Computed values

Fe2O3, (100) film, about 10 Å thick, with V for the outermost Fe
functional: PBEsol
mean distance to the closest neighbouring atom: 1.849 angstrom
out-of-plane distance between the outermost atoms: 10.56 angstrom
nearest-neighbour separation between a substitutional atom and the host film: 1.761 angstrom